Simulation summary

At the PBE level, Co₂SbAsS₂ (P2₁) (remark: doubtful) shows an electron effective mass of 3.37 m₀.
At the PBEsol level, Cd₂Zn₂Sn₃GeO₁₂ (R3) shows an electron effective mass of 0.18 m₀.
At the PBEsol+D3 level, Sn₃SiS₄Se₄ (P1) shows an electron effective mass of 0.30 m₀.
According to PBEsol, HfZrTiNi3Sn3 (Cm) (remark: doubtful) has an electron effective mass of 0.61 m₀.
According to PBE, a nanosheet of HfSn₂Se₆ (C2/m) (1-layer) has an electron effective mass of 0.40 m₀.
At the PBE level, a nanosheet of HfSSe (P3m1) (thickness of 2 layers) shows an electron effective mass of 0.39 m₀.
At the SCAN level, RbKSn₂O₃ (R-3m) shows an electron effective mass of 0.30 m₀.
At the PBEsol level, Zr₂AsP₃S₁₂ (Pm) shows an electron effective mass of 0.76 m₀.
At the PBE level, MgSnGeSiN₄ (P1) (remark: doubtful) shows an electron effective mass of 0.83 m₀.
At the GLLB-SC level, SbAsS3 (Pmn21) shows an electron effective mass of 0.55 m₀.
At the PBE level, CsK₃Br₄ (Im-3m) shows an electron effective mass of 0.35 m₀.
According to PBE, Na₂SbNbO₆ (Fm-3m) has an electron effective mass of 0.35 m₀.